orthorhombic Hf0.5Zr0.5O2 between W(001) electrodes, Hf atom (bonded to 3 O at 2.03 to 2.10 Å, 2 W at 3.12 to 3.29 Å and 1 Hf at 3.39 Å; 2.3 Å from the defect's centre; 2.1 Å into the orthorhombic Hf0.5Zr0.5O2 from the electrode's outer plane that the polarization points towards) at an O vacancy (4.1 Å into the orthorhombic Hf0.5Zr0.5O2 from the electrode's outer plane that the polarization points towards) in a stack
functional: LAK ΔSCF on r²SCAN geometries
remark: atoms' shifts narrowly missed their lab check; one small model of the interface; the oxide's binding energies are probably too high
Fermi-referenced Hf 4f binding energy of the solid minus the vacuum-referenced value for HfF₄ gas: -9.64 eV

amorphous HfO2 between Ti3AlC(001) electrodes, Hf atom (bonded to 5 O at 2.04 to 2.14 Å and 1 F at 2.28 Å; bonded to the added F; 2.9 Å into the amorphous HfO2 from the electrode's outer plane) at F on O's site (1.8 Å into the amorphous HfO2 from the electrode's outer plane) in a stack
functional: PBEsol ΔSCF on r²SCAN geometries
remark: atoms' shifts narrowly missed their lab check; one small model of the interface; the stack's own moments are left out; a final state screened by an electron from the metal, up to 1 eV under the poorly screened one; the oxide's binding energies are probably too high
Fermi-referenced Hf 4f binding energy of the solid minus the vacuum-referenced value for HfF₄ gas: -8.15 eV

TaN(001)/a-HfO₂/TaN(001) MIM structure with 4.8 added oxygen atoms per nm², Hf atom (bonded to 5 O at 2.03 to 2.29 Å and 1 N at 2.14 Å; bonded to the added N; 3.0 Å into the amorphous HfO2 from the electrode's outer plane) at N on O's site (2.1 Å into the amorphous HfO2 from the electrode's outer plane) in a stack
functional: PBEsol ΔSCF on r²SCAN geometries
remark: atoms' shifts narrowly missed their lab check; one small model of the interface; the stack has a lower, rebuilt form; includes a wider rearrangement of the stack; the oxide's binding energies are probably too high
Fermi-referenced Hf 4f binding energy of the solid minus the vacuum-referenced value for HfF₄ gas: -8.69 eV